First-principles data

ZnO (hexagonal, P63mc) with 2.78% Mn occupancy on the Zn site (1.2×10²¹ cm⁻³), neutral dopants on a regular lattice, r2SCAN cell of the dopant-free crystal, SOC off by TASK on r2SCAN geometries (remark: not checked against measurements; the valence band edge is ill-defined) => computed mean energy of the majority-spin impurity band in the gap (above the valence band edge) 0.59 eV, computed bottom of the majority-spin impurity band in the gap (above the valence band edge) 0.49 eV, computed top of the majority-spin impurity band in the gap (above the valence band edge) 0.69 eV, filling of the majority-spin impurity band in the gap 100 %, share on Mn of the majority-spin impurity band in the gap 60 %, share on Mn's neighbors of the majority-spin impurity band in the gap 26 %
ZnO (hexagonal, P63mc) with 6.25% V occupancy on the Zn site (2.6×10²¹ cm⁻³), neutral dopants on a regular lattice, r2SCAN cell of the dopant-free crystal, SOC off by TASK on r2SCAN geometries (remark: not checked against measurements; dopant states pin the Fermi level, so the carrier count is an estimate) => computed mean energy of the majority-spin impurity band in the gap (above the valence band edge) 1.90 eV, computed bottom of the majority-spin impurity band in the gap (above the valence band edge) 1.89 eV, computed top of the majority-spin impurity band in the gap (above the valence band edge) 1.94 eV, filling of the majority-spin impurity band in the gap 100 %, share on V of the majority-spin impurity band in the gap 84 %, share on V's neighbors of the majority-spin impurity band in the gap 10 %
Re-substituted 2H-MoS2 (P63/mmc, 2% of Mo replaced, N_Re = 3.7×10²⁰ cm⁻³), bulk layered material, ordered neutral dopants, lattice constants fixed at pristine r2SCAN+rVV10 values, SOC neglected by TASK on r2SCAN+rVV10 geometries (remark: not checked against measurements; its carriers are neither clearly free nor bound) => computed mean energy of the majority-spin impurity band in the gap (above the valence band edge) 1.13 eV, computed bottom of the majority-spin impurity band in the gap (above the valence band edge) 1.04 eV, computed top of the majority-spin impurity band in the gap (above the valence band edge) 1.22 eV, filling of the majority-spin impurity band in the gap 58 %, share on Re of the majority-spin impurity band in the gap 20 %, share on Re's neighbors of the majority-spin impurity band in the gap 5 %
AlSb (F-43m) with Si on 3.12% of the Al sites (5.4×10²⁰ cm⁻³), periodic array of neutral dopants, at the undoped r2SCAN+rVV10 lattice, no spin-orbit coupling by HSE06 on r2SCAN geometries (remark: not checked against measurements) => computed mean energy of the majority-spin impurity band in the gap (above the valence band edge) 1.45 eV, computed bottom of the majority-spin impurity band in the gap (above the valence band edge) 1.09 eV, computed top of the majority-spin impurity band in the gap (above the valence band edge) 1.54 eV, filling of the majority-spin impurity band in the gap 100 %, share on Si of the majority-spin impurity band in the gap 19 %, share on Si's neighbors of the majority-spin impurity band in the gap 43 %